DFT results

[PBEsol on r2SCAN geometries] substitutional Mg on the Ru site in amorphous Ru₅₀Zr₅₀, mean value over the sites sampled (remark: the same calculation in r2SCAN missed its lab check; a learned potential made the glass; some hops end in hardly any well; some hops differ from the host atom's; sites were chosen for an easy hop of the host's atom): vacancy-mechanism activation energy referenced to Ru self-diffusion, ΔE_m − E_b with E_b positive for attraction = -0.24 eV
[RPBE on r2SCAN geometries] Sn on Ru's site in amorphous Ru72B28, mean over sites (remark: the same calculation in r2SCAN missed its lab check; a learned potential made the glass; some hops differ from the host atom's; only 1 site gave a value; sites were chosen for an easy hop of the host's atom): vacancy-mechanism activation energy referenced to Ru self-diffusion, ΔE_m − E_b with E_b positive for attraction = -1.33 eV
[PBEsol on r2SCAN geometries] substitutional Mo on the Ru site in amorphous Ru₅₀Ta₅₀, mean value over the sites sampled (remark: the same calculation in r2SCAN missed its lab check; a learned potential made the glass; only 1 site gave a value; sites were chosen for an easy hop of the host's atom): vacancy-mechanism activation energy referenced to Ru self-diffusion, ΔE_m − E_b with E_b positive for attraction = -0.26 eV
[RPBE on r2SCAN geometries] substitutional Nb on the Ru site in amorphous Ru₈₀P₂₀, mean value over the sites sampled (remark: the same calculation in r2SCAN missed its lab check; a learned potential made the glass; sites were chosen for an easy hop of the host's atom): vacancy-mechanism activation energy referenced to Ru self-diffusion, ΔE_m − E_b with E_b positive for attraction = -0.68 eV
[DFT-r2SCAN] substitutional Nb on the Ru site in amorphous Ru₇₂B₂₈, mean value over the sites sampled (remark: this method missed its lab check; a learned potential made the glass; some hops differ from the host atom's; only 2 sites gave a value; sites were chosen for an easy hop of the host's atom): vacancy-mechanism activation energy referenced to Ru self-diffusion, ΔE_m − E_b with E_b positive for attraction = -0.63 eV
[PBEsol on r2SCAN geometries] substitutional Hf on the Ru site in amorphous Ru₇₂B₂₈, mean value over the sites sampled (remark: the same calculation in r2SCAN missed its lab check; a learned potential made the glass; some hops differ from the host atom's; only 1 site gave a value; sites were chosen for an easy hop of the host's atom): vacancy-mechanism activation energy referenced to Ru self-diffusion, ΔE_m − E_b with E_b positive for attraction = -1.55 eV